Relaxed structures from a DFT study of interstitial H in amorphous In2O3 (in cells of 150 atoms)

They can include metastable forms and reference structures, such as a clean host or a free molecule. Learned potentials proposed many of the starting structures, and made any amorphous part.

A periodic cell (HIn60O90, charge -1), relaxed in r2SCAN:
151
Lattice="12.5541 0 0 0 12.5541 0 0 0 12.5541" pbc="T T T"
O 1.29 10.719 0.019
In 1.534 0.335 0.053
O 7.801 10.397 0.436
O 2.465 8.133 0.527
In 9.71 9.268 0.618
In 3.327 10.176 0.831
O 2.287 2.947 1.139
In 0.534 9.152 1.091
O 3.22 12.339 1.087
O 11.356 2.204 1.245
O 8.352 2.91 1.181
O 5.304 2.5 1.267
O 5.941 7.406 1.345
O 12.096 7.374 1.301
In 8.208 6.321 1.389
In 1.921 6.241 1.536
In 11.33 12.474 1.594
O 9.237 0 1.686
In 5.162 0.291 1.688
O 3.956 5.432 1.805
In 6.695 9.309 1.812
O 11.331 10.192 1.76
O 10.074 5.354 1.871
O 0.257 4.933 1.998
O 0.756 0.612 2.138
O 5.059 10.636 2.146
O 8.578 8.248 2.197
In 0.594 2.883 2.356
In 9.996 3.303 2.45
O 1.941 10.108 2.523
In 3.753 3.249 2.572
In 6.899 2.971 2.67
O 7.053 5.164 2.787
O 6.711 0.757 3.146
In 11.646 6.262 3.173
In 5.334 6.543 3.163
O 3.869 1.016 3.343
In 2.259 12.193 3.266
O 1.738 7.105 3.399
In 8.402 12.028 3.531
H 9.438 10.24 3.599
O 10.91 12.178 3.679
O 7.241 10.164 3.751
O 11.648 2.838 3.877
O 2.139 3.685 3.975
In 11.306 10.063 3.97
O 8.509 3.185 4.141
O 5.261 3.257 4.062
O 10.851 7.954 4.139
O 4.458 8.45 4.074
In 2.271 9.007 4.308
In 8.645 8.569 4.39
In 5.221 10.366 4.394
O 6.951 7.239 4.48
In 8.067 5.428 4.742
O 10.125 5.408 4.766
In 11.811 0.942 4.915
In 5.312 1.134 4.874
O 4.434 5.778 4.942
O 3.188 11.012 4.854
O 1.371 0.709 5.011
In 2.195 5.766 4.992
O 0.51 9.939 4.991
O 0.067 5.771 5.195
O 8.565 0.248 5.441
In 11.356 4.026 5.713
O 5.783 11.843 5.679
In 2.071 2.609 5.812
In 4.929 7.545 6.041
O 2.636 7.719 5.967
O 10.39 9.908 5.989
In 8.387 2.25 6.115
In 5.145 4.102 6.055
In 11.108 7.078 6.149
O 9.026 7.446 6.218
O 10.528 2.134 6.264
O 6.3 2.269 6.347
O 3.757 1.604 6.415
O 7.028 4.981 6.447
O 11.676 12.236 6.616
O 2.695 4.559 6.74
O 6.156 9.098 6.669
In 2.51 12.084 6.654
O 0.339 3.111 6.826
In 9.579 11.653 6.782
In 12.331 10.208 7
O 11.346 5.245 7.619
O 12.357 8.066 7.568
O 1.788 10.313 7.614
In 6.135 11.141 7.613
In 7.943 8.348 7.7
O 1.276 0.885 7.883
In 2.121 8.196 7.891
O 8.23 10.461 7.928
In 11.693 1.348 7.957
O 4.327 6.984 7.981
O 8.601 2.99 8.117
In 0.873 4.732 8.091
O 4.068 12.029 8.086
In 5.038 1.594 8.168
O 5.17 3.916 8.266
O 6.722 0.458 8.401
In 7.221 4.573 8.523
O 9.915 0.161 8.645
O 6.964 6.841 8.879
O 1.779 6.406 9.015
O 11.559 10.329 9.044
In 3.706 5.221 9.055
O 5.568 10.116 9.335
O 9.363 8.379 9.399
In 8.281 1.29 9.455
O 11.63 2.703 9.53
O 2.163 3.756 9.527
In 10.589 4.539 9.488
In 11.484 8.098 9.55
In 2.06 1.528 9.632
In 5.195 8.041 9.623
O 3.046 8.859 9.687
In 9.522 10.654 9.702
In 3.463 10.928 9.79
O 8.659 5.066 9.993
O 4.105 1.502 10.08
O 11.515 6.205 10.374
O 1.801 12.091 10.448
O 6.964 2.806 10.482
O 8.014 11.779 10.614
In 8.178 7.057 10.7
O 4.133 6.569 10.804
In 12.542 10.816 10.898
In 2.085 7.466 11.033
O 0.341 8.655 10.997
O 6.623 8.377 11.201
O 9.297 1.641 11.329
In 6.432 10.516 11.269
O 1.094 2.093 11.463
O 10.504 10.201 11.514
In 11.395 2.104 11.619
In 5.332 2.221 11.639
O 4.307 4.069 11.592
O 10.564 4.099 11.745
O 4.395 10.502 11.672
In 8.414 3.685 11.774
In 2.234 3.846 11.767
O 11.923 0.065 12.074
O 1.379 5.704 12.09
O 7.21 5.463 12.257
O 6.181 0.331 12.377
O 9.497 7.255 12.358
In 8.268 0.164 12.493
In 5.131 5.833 12.521
In 11.373 5.934 12.492

A periodic cell (HIn60O90, charge -1), relaxed in HSE06:
151
Lattice="12.5541 0 0 0 12.5541 0 0 0 12.5541" pbc="T T T"
O 1.265 10.704 0.034
In 1.517 0.316 0.057
O 7.781 10.363 0.422
O 2.448 8.151 0.522
In 9.701 9.281 0.614
In 3.319 10.186 0.826
O 3.211 12.336 1.079
O 11.349 2.208 1.25
O 8.352 2.922 1.187
O 2.272 2.991 1.155
In 0.541 9.165 1.152
O 5.292 2.498 1.282
O 12.112 7.377 1.294
In 8.18 6.34 1.387
O 5.956 7.409 1.361
In 1.924 6.25 1.534
In 11.321 12.48 1.599
In 5.143 0.297 1.69
O 9.223 12.508 1.671
O 3.97 5.455 1.809
In 6.695 9.314 1.825
O 11.321 10.188 1.77
O 10.057 5.371 1.883
O 0.259 4.955 2.024
O 0.756 0.616 2.129
O 5.051 10.633 2.145
O 8.584 8.261 2.186
In 0.584 2.899 2.351
In 9.992 3.315 2.442
O 1.953 10.113 2.538
In 3.753 3.27 2.564
In 6.892 2.965 2.664
O 7.047 5.156 2.775
O 6.694 0.754 3.148
In 11.635 6.267 3.175
In 5.347 6.551 3.178
O 3.862 1.003 3.344
In 2.243 12.203 3.278
O 1.796 7.11 3.404
In 8.382 12.036 3.528
H 9.421 10.248 3.621
O 7.231 10.17 3.746
O 10.925 12.195 3.672
O 11.647 2.849 3.872
O 2.154 3.693 3.974
In 11.29 10.08 3.98
O 8.51 3.185 4.119
O 5.251 3.251 4.057
O 10.856 7.958 4.135
O 4.468 8.462 4.107
In 2.265 9.018 4.33
O 7 7.222 4.447
In 8.649 8.566 4.374
In 5.205 10.385 4.373
In 8.091 5.416 4.697
O 10.139 5.41 4.785
In 11.798 0.96 4.921
In 5.29 1.119 4.873
O 3.17 11.021 4.862
O 1.354 0.716 5.016
In 2.204 5.772 4.992
O 4.463 5.795 4.965
O 0.489 9.916 4.986
O 0.074 5.787 5.193
O 8.575 0.267 5.425
In 11.378 4.033 5.718
O 5.765 11.828 5.685
In 2.085 2.611 5.788
In 5.206 4.113 6.034
O 2.631 7.731 5.995
O 10.394 9.955 5.987
In 8.375 2.267 6.099
In 11.114 7.084 6.137
In 4.884 7.575 6.065
O 9.054 7.495 6.215
O 6.279 2.244 6.326
O 10.521 2.166 6.263
O 3.728 1.563 6.427
O 7.112 4.908 6.407
O 11.656 12.267 6.617
O 2.679 4.559 6.718
O 6.157 9.072 6.702
In 2.497 12.09 6.679
O 0.356 3.093 6.809
In 9.562 11.675 6.782
In 12.303 10.234 6.994
O 11.388 5.226 7.645
O 12.323 8.082 7.568
O 1.748 10.313 7.593
In 6.127 11.13 7.62
In 7.958 8.357 7.696
O 1.246 0.863 7.933
In 2.054 8.213 7.902
O 8.232 10.468 7.925
In 11.68 1.363 7.96
O 4.373 6.935 7.982
O 8.543 2.949 8.102
In 0.906 4.716 8.066
O 4.053 11.999 8.104
In 5.037 1.59 8.153
O 5.193 3.931 8.235
O 6.698 0.444 8.418
In 7.249 4.582 8.496
O 9.892 0.171 8.64
O 7.01 6.818 8.852
In 3.711 5.213 9.037
O 1.788 6.401 8.991
O 11.545 10.357 9.044
O 5.577 10.091 9.335
O 9.361 8.387 9.4
In 8.263 1.288 9.453
O 11.597 2.696 9.546
O 2.176 3.756 9.523
In 10.635 4.565 9.527
In 11.47 8.119 9.548
In 2.072 1.505 9.649
In 5.207 8.011 9.595
O 3.071 8.84 9.654
In 9.525 10.667 9.699
In 3.482 10.901 9.807
O 8.681 5.042 9.984
O 4.114 1.537 10.057
O 11.484 6.246 10.418
O 6.974 2.787 10.514
O 1.828 12.067 10.475
O 8.009 11.751 10.631
In 8.193 7.039 10.68
O 4.147 6.549 10.796
O 0.399 8.673 10.885
In 12.549 10.801 10.897
In 2.104 7.463 11.027
O 6.625 8.333 11.163
O 9.292 1.626 11.334
In 6.446 10.456 11.256
O 1.11 2.083 11.469
O 10.517 10.162 11.501
In 11.384 2.095 11.625
In 5.334 2.218 11.64
O 4.311 4.051 11.628
O 4.414 10.488 11.681
In 8.416 3.678 11.776
In 2.244 3.842 11.764
O 10.566 4.102 11.764
O 11.92 0.064 12.083
O 1.441 5.708 12.094
O 7.211 5.459 12.258
O 6.178 0.358 12.404
O 9.47 7.261 12.363
In 8.248 0.165 12.488
In 5.135 5.822 12.519
In 11.311 5.961 12.514

A periodic cell (HIn60O90, charge -1), relaxed in r2SCAN:
151
Lattice="12.5541 0 0 0 12.5541 0 0 0 12.5541" pbc="T T T"
In 1.534 0.241 0.006
In 5.174 5.806 0.001
In 8.401 0.155 0.076
O 1.257 10.641 0.061
O 7.916 10.349 0.417
O 2.409 8.099 0.57
In 9.804 9.043 0.578
In 3.312 10.115 0.846
O 3.188 12.254 1.097
O 11.385 2.18 1.246
O 5.184 2.46 1.241
O 8.272 2.742 1.194
O 2.213 3.682 1.184
O 11.692 7.593 1.21
In 0.5 9.114 1.174
In 8.19 6.264 1.45
O 6.031 7.413 1.368
In 2.039 6.092 1.519
In 10.839 12.408 1.459
In 5.12 0.251 1.674
O 11.142 10.205 1.747
O 0.048 5.21 1.827
O 4.089 5.481 1.836
In 6.775 9.318 1.772
O 1.204 1.172 2.018
O 5.055 10.589 2.121
O 9.845 5.165 2.224
O 8.63 8.22 2.248
H 0.38 0.728 2.321
In 0.486 3.208 2.287
In 9.883 2.974 2.579
In 3.691 3.22 2.576
O 1.872 10.065 2.582
In 6.802 2.972 2.668
O 6.946 5.136 2.804
O 6.621 0.768 3.164
In 11.4 6.298 3.159
In 5.364 6.603 3.2
O 12.263 12.073 3.17
O 9.866 0.772 3.269
O 3.797 0.995 3.348
O 1.845 7.082 3.336
In 2.127 12.185 3.332
O 7.248 10.203 3.681
In 11.495 10.128 3.834
In 8.233 12.114 3.848
O 11.68 2.94 3.888
O 2.071 3.754 3.909
O 5.175 3.243 4.086
O 10.87 8.055 4.142
O 4.489 8.456 4.124
O 8.371 3.207 4.235
In 2.268 8.967 4.348
In 5.185 10.39 4.316
In 8.677 8.649 4.405
O 7.055 7.236 4.57
In 11.607 0.872 4.674
In 8.027 5.34 4.698
O 9.657 10.613 4.745
In 5.218 1.158 4.905
O 3.12 10.986 4.852
In 2.192 5.777 4.964
O 4.47 5.818 4.969
O 1.276 0.712 5.062
O 10.038 5.519 5.084
O 0.039 5.769 5.093
O 0.424 9.7 5.157
In 2.004 2.605 5.695
In 11.351 4.019 5.741
O 5.687 11.825 5.655
O 8.23 0.303 5.773
O 2.642 7.687 5.99
In 5.1 4.149 6.105
In 4.955 7.559 6.091
O 10.511 2.071 6.186
In 8.307 2.318 6.198
In 11.2 7.077 6.164
O 3.634 1.559 6.449
O 6.169 2.292 6.41
O 9.346 8.056 6.352
O 11.547 12.041 6.388
O 7.046 4.946 6.485
O 2.701 4.508 6.64
O 6.179 9.1 6.743
In 9.525 11.634 6.736
In 2.554 12.129 6.656
O 0.341 3.066 6.85
In 12.522 10.28 7.122
O 11.44 5.242 7.643
O 12.394 8.123 7.593
In 6.166 11.178 7.602
O 1.953 10.3 7.652
In 7.93 8.337 7.765
In 11.654 1.324 7.872
In 2.188 8.151 7.935
O 8.291 10.465 7.921
O 1.123 0.676 7.968
O 4.35 6.988 8.028
In 0.945 4.694 8.07
O 4.095 12.053 8.105
In 5.008 1.602 8.2
O 8.637 2.984 8.156
O 5.159 3.93 8.318
O 6.696 0.468 8.474
O 9.948 0.162 8.599
In 7.226 4.535 8.577
O 6.971 6.801 8.906
O 1.855 6.35 9.033
O 11.547 10.373 8.993
In 3.783 5.227 9.2
O 5.638 10.162 9.358
In 8.303 1.257 9.487
O 11.69 2.672 9.52
O 2.193 3.697 9.484
In 10.636 4.51 9.502
In 11.451 8.108 9.541
O 9.336 8.377 9.453
In 2.001 1.481 9.623
In 5.232 8.08 9.66
O 3.122 8.86 9.707
In 9.532 10.659 9.727
In 3.525 10.932 9.799
O 8.698 5.032 10.014
O 4.059 1.472 10.108
O 11.523 6.216 10.346
O 6.974 2.811 10.484
O 1.824 12.037 10.478
In 8.172 7.007 10.726
O 8.091 11.819 10.661
O 0.425 8.672 10.828
O 4.169 6.618 10.882
In 0.003 10.775 10.893
In 2.125 7.502 11.049
O 6.665 8.395 11.207
O 9.345 1.694 11.301
In 6.483 10.568 11.307
O 1.177 2.084 11.527
O 4.32 4.088 11.495
O 10.585 10.02 11.452
In 11.439 2.095 11.622
In 5.349 2.199 11.619
In 2.231 3.896 11.662
O 4.424 10.477 11.7
In 8.459 3.652 11.808
O 10.629 4.106 11.784
O 1.34 5.764 12.033
O 11.962 0.036 12.087
O 7.211 5.381 12.297
O 6.262 0.308 12.422
In 11.516 5.926 12.443
O 9.452 7.063 12.384

A periodic cell (HIn60O90, charge -1), relaxed in HSE06:
151
Lattice="12.5541 0 0 0 12.5541 0 0 0 12.5541" pbc="T T T"
In 1.515 0.221 0.008
In 5.18 5.803 0.014
O 1.238 10.595 0.029
In 8.395 0.158 0.065
O 7.936 10.272 0.38
O 2.375 8.126 0.555
In 9.837 9.018 0.569
In 3.317 10.124 0.839
O 3.194 12.245 1.048
O 11.39 2.181 1.243
O 8.274 2.784 1.204
O 2.199 3.68 1.195
O 11.729 7.621 1.189
O 5.164 2.457 1.255
In 0.502 9.164 1.261
O 6.028 7.425 1.403
In 2.035 6.129 1.529
In 8.171 6.272 1.458
In 10.812 12.425 1.457
In 5.104 0.251 1.674
O 4.077 5.514 1.839
In 6.794 9.319 1.781
O 11.132 10.214 1.75
O 0.055 5.229 1.853
O 1.195 1.141 2.022
O 5.052 10.575 2.123
O 9.843 5.189 2.238
O 8.65 8.226 2.235
H 0.374 0.701 2.33
In 0.487 3.202 2.29
In 9.88 2.98 2.572
In 3.689 3.249 2.574
O 1.891 10.085 2.606
In 6.79 2.969 2.665
O 6.927 5.128 2.793
O 6.601 0.769 3.164
In 11.393 6.295 3.185
In 5.373 6.617 3.235
O 12.223 12.087 3.173
O 9.848 0.781 3.268
O 3.788 0.96 3.347
O 1.879 7.098 3.371
In 2.11 12.191 3.378
O 7.242 10.214 3.67
In 11.447 10.157 3.843
O 11.672 2.955 3.878
O 2.068 3.747 3.912
In 8.214 12.131 3.85
O 5.152 3.238 4.083
O 10.871 8.058 4.137
O 8.37 3.216 4.205
O 4.46 8.466 4.191
In 5.171 10.39 4.306
In 8.677 8.655 4.387
In 2.245 8.983 4.408
O 7.107 7.226 4.502
In 11.577 0.898 4.67
In 8.052 5.346 4.657
O 9.626 10.623 4.755
In 5.194 1.137 4.902
O 3.1 10.988 4.888
In 2.191 5.784 4.986
O 4.471 5.846 4.999
O 1.247 0.717 5.071
O 10.055 5.507 5.093
O 0.041 5.788 5.11
O 0.387 9.729 5.142
O 5.696 11.803 5.649
O 8.225 0.361 5.745
In 2.013 2.591 5.685
In 11.374 4.028 5.752
In 5.122 4.162 6.101
O 2.585 7.715 6.102
O 10.508 2.113 6.191
In 8.27 2.373 6.176
In 11.17 7.077 6.168
In 4.816 7.592 6.167
O 9.312 8.028 6.322
O 6.125 2.269 6.386
O 7.11 4.844 6.427
O 11.496 12.08 6.369
O 3.605 1.507 6.465
O 2.713 4.482 6.612
In 9.482 11.708 6.746
In 2.529 12.125 6.702
O 0.36 3.075 6.839
O 6.141 9.062 6.783
In 12.436 10.324 7.092
O 12.27 8.179 7.589
O 1.842 10.335 7.65
In 6.153 11.162 7.608
O 11.482 5.243 7.68
In 7.928 8.351 7.743
In 11.635 1.365 7.883
O 8.298 10.478 7.894
O 1.094 0.698 8.011
In 1.959 8.226 8.034
O 8.561 2.958 8.141
In 0.991 4.684 8.052
O 4.499 6.816 8.052
O 4.093 11.999 8.121
In 5.021 1.596 8.187
O 5.197 3.909 8.312
O 6.687 0.447 8.484
In 7.255 4.565 8.541
O 9.922 0.216 8.588
O 7.07 6.766 8.876
O 1.887 6.336 9.002
O 11.505 10.48 8.97
In 3.807 5.186 9.22
O 9.299 8.409 9.442
O 5.701 10.126 9.365
In 8.283 1.276 9.486
O 11.668 2.698 9.536
O 2.202 3.698 9.499
In 2.028 1.468 9.643
In 10.704 4.575 9.563
In 5.267 8.021 9.612
In 11.396 8.182 9.604
O 3.24 8.824 9.619
In 9.539 10.663 9.719
In 3.583 10.889 9.825
O 8.732 4.999 10.018
O 4.079 1.494 10.084
O 0.681 8.763 10.343
O 11.509 6.306 10.426
O 6.98 2.786 10.533
O 1.887 12.02 10.491
In 8.2 6.979 10.717
O 8.115 11.774 10.679
In 0.076 10.771 10.815
O 4.177 6.597 10.896
In 2.177 7.5 11.037
O 6.66 8.313 11.18
O 9.344 1.694 11.299
In 6.525 10.471 11.295
O 10.719 9.799 11.363
O 1.192 2.073 11.529
O 4.314 4.073 11.526
In 11.432 2.08 11.616
In 5.347 2.191 11.628
In 2.231 3.897 11.679
O 4.468 10.433 11.711
In 8.463 3.648 11.807
O 10.655 4.111 11.801
O 1.374 5.78 12.043
O 11.963 0.015 12.06
O 7.21 5.38 12.306
O 9.444 7.044 12.399
O 6.274 0.327 12.453
In 11.496 5.921 12.499
